DFT results

Cs4RbK3H8 (space group R-3m) was studied in r²SCAN+rVV10, where its absolute value of the nuclear quadrupole coupling constant of potassium equals 1.31 MHz and its highest-frequency K NQR line equals 0.674 MHz.